First-principles data

r²SCAN molecular dynamics gives one impact of a neutral 50 eV Ar atom on Cl-terminated Si0.5Ge0.5(100)-(2×1) (one Cl per dimer atom) (incident normally, aim point 0.1 Å from the uppermost atom, Cl, path passing Cl 2.0 Å above the top at 0.10 Å and Ge at the top at 0.75 Å, slab at 0 K, depth is distance below the host's highest atom, negative above it) (remark: one trajectory, not a mean) a kinetic energy of the slab (at 0.8 fs) of 0.00 eV, a kinetic energy of the slab (at 5 fs) of 0.00 eV, a kinetic energy of the slab (at 9.2 fs) of 0.01 eV, a kinetic energy of the slab (at 13.5 fs) of 0.30 eV, a kinetic energy of the slab (at 18.8 fs) of 10.83 eV and a kinetic energy of the slab (at 20 fs) of 17.96 eV.
rev-vdW-DF2 predicts that the reaction Ni(CH2CHCH2)(Cp)* → Ni(CH2CHCH)(Cp)* + H* on Ni-terminated δ-Ni2Si(100) (axes b < a < c) precovered with 7.6 H per nm² (1.05 nm² surface supercell) (remark: this method missed its lab check on clean surfaces' barriers; the layer rearranges into a higher form than its reference, and a lower one may exist; an adsorbate's ring lies on the surface, and has nearly left its metal; the barrier may be too high, as the path starts above the reactants' lowest state) has an activation barrier from the adsorbed reactant of 0.99 eV.
r²SCAN predicts that Be-doped 4H-SiC (P6₃mc, 1.3×10²¹ cm⁻³, 2.78% of C sites substituted) (uncharged dopants in a regular array, each on a quasi-cubic site next to 4 silicon atoms, r2SCAN lattice as before doping, 3m symmetry at the dopant, SOC ignored) (remark: not checked against measurements; another form is close in energy, and other methods may prefer it; the valence band edge is ill-defined) has a calculated mean energy of the minority-spin Be p level in the gap (above the valence band edge) of 0.89 eV, a calculated bottom of the minority-spin Be p level in the gap (above the valence band edge) of 0.65 eV, a calculated top of the minority-spin Be p level in the gap (above the valence band edge) of 1.36 eV, a filling of the minority-spin Be p level in the gap of 62 % and a share on Be of the minority-spin Be p level in the gap of 27 %.
optB88-vdW//rev-vdW-DF2 predicts that the reaction MoCp(CO)2(NO)* → MoCp(CO)2* + NO* on Mo(110) precovered with 11.4 O per nm² (1.75 nm² surface supercell) (remark: the same calculation in rev-vdW-DF2 missed its lab check on clean surfaces' barriers; the layer has a lower arrangement that the search missed; the layer rearranges into a higher form than its reference, and a lower one may exist) has an energy of the transition state relative to the gas-phase reactant of -2.12 eV and an energy of the transition state less that on the clean surface, both relative to the gas of 3.30 eV.
HISS gives the Bi-C pair (BiGe–CGe) in germanium-I (spin magnetic moments of 0 and 1 μB in charge states +1 and 0, respectively) (remark: from an extrapolated curve; such barriers missed their lab check, and real ones can be far lower) a classical capture barrier from the configuration-coordinate curves (electron capture at charge +1) of 0.06 eV, a Marcus capture barrier (electron capture at charge +1) of 0.00 eV, a classical capture barrier from the configuration-coordinate curves (hole capture at charge 0) of 0.00 eV and a Marcus capture barrier (hole capture at charge 0) of 0.02 eV.
r²SCAN+rVV10 on rev-vdW-DF2 geometries predicts that an ordered monolayer of the alcohol C8H18O (R-OH → RO* + ½ H2, R = octyl) on uncoated RuAl(110) substrate (remark: this kind of calculation missed its lab check; r2SCAN+rVV10's magnetism here may be an artefact) has a packing density with the lowest energy per molecule (out of 3.19, 3.99 and 5.32) of 3.99 molecules/nm².
r²SCAN+rVV10 gives the etch step HCl(g) → Cl (on 1 In) + H (on 1 P) (HCl splitting its H-Cl bond, starting over In and P) on adsorbate-free InP(110) (1.47 nm² supercell) (remark: charges from the smooth valence density) a total Bader charge of the atoms that came from the gas (with the products adsorbed) of -1.04 e.
RPBE//rev-vdW-DF2 gives the reaction NiI* → Ni* + I* on Al-terminated Ni2Al3(10-11) (remark: this method puts whole depositions too far uphill) a reaction energy (each species adsorbed separately) of 0.24 eV.
HSE06 on r²SCAN geometries predicts that a Zn atom (bonded to 4 O at 1.91 to 1.96 Å) in indium zinc oxide (amorphous, 2 In per 1 Zn) (pristine structure from quench run 5) (remark: such values missed their lab check; a learned potential made the glass) has a quadrupole coupling C_Q of ⁶⁷Zn of 15.3 MHz.
r²SCAN+rVV10 predicts that the reaction Ge-Se + CH3OH → Ge-OCH3 + H-Se of one molecule with one Ge-Se bond in amorphous-phase GeSe (at one 2.41 Å bond picked for a low transition state and for a low product, with the attacked Ge bonded to 1 Se and 3 Ge, and the leaving Se to 2 Ge at an angle of 113° to the bond, in the product) (remark: a learned potential made the glass; the attacked bond doesn't fully break) has a Bader charge of the attacked Ge of 0.82 e, a Bader charge of the leaving Se of -0.26 e, a Bader charge of the molecule's O of -1.18 e and a Bader charge of the transferred H of -0.01 e.
optB88-vdW//rev-vdW-DF2 gives Rh(hfac)(CO)2* → Rh(CF3C(O)CC(CF3)O)(CO)2* + H* on Rh(111) + 4.5 C2H5/nm² (1.57 nm² cell, hfac: hexafluoroacetylacetonate) (remark: the same calculation in rev-vdW-DF2 missed its lab check on clean surfaces' barriers; the barrier may be too high, as the path starts above the reactants' lowest state) an activation barrier from the adsorbed reactant of 1.71 eV, an energy of the transition state relative to the gas-phase reactant of -0.69 eV and an energy of the transition state less that on the clean surface, both relative to the gas of 1.23 eV.
r²SCAN gives the Mg-Li pair (Mg_Si–Li_i) in quartz (silica) [P3221, #154] (charge -1, atom: O with 1 Si at 1.57 Å, 1 Li at 1.86 Å and 1 Mg at 1.95 Å, 1.9 Å from the defect) a Bader charge of O (ground state) of -1.60 e and a change in the Bader charge of O (from the perfect crystal) of 0.02 e.